{"compound": "SmKTe2", "space_group": "R-3m, #166", "system": "carriers: both", "method": "a thermal average over PBEsol's bands (fitted to HSE06's)", "m*_cond (electrons, HSE06 bands) [m_e]": 0.503, "hole conductivity effective mass (HSE06 bands) [m_e]": 0.529}